DFT results

VCr<sub>2</sub>Ni<sub>9</sub> (#123) by r2SCAN with spin–orbit coupling -> magnetic anisotropy constant -0.11 MJ/m³, magnetic anisotropy energy -0.044 meV per magnetic atom
Ni<sub>12</sub>PtGa<sub>3</sub> (#123) by r2SCAN with spin–orbit coupling -> magnetic anisotropy constant -2.54 MJ/m³, magnetic anisotropy energy -0.22 meV per magnetic atom
ZnInMoF6 (P312) by r2SCAN with spin–orbit coupling -> magnetic anisotropy constant 0.78 MJ/m³, magnetic anisotropy energy 0.75 meV per magnetic atom, magnetic anisotropy field 8.7 T, magnetic hardness parameter 4.37, bound on the energy product 10 kJ/m³
Mn<sub>3</sub>Cr<sub>3</sub>Se<sub>8</sub> (#166) by r2SCAN with spin–orbit coupling -> magnetic anisotropy constant 0.50 MJ/m³, magnetic anisotropy energy 0.16 meV per magnetic atom, magnetic anisotropy field 1.4 T, magnetic hardness parameter 0.91, bound on the energy product 153 kJ/m³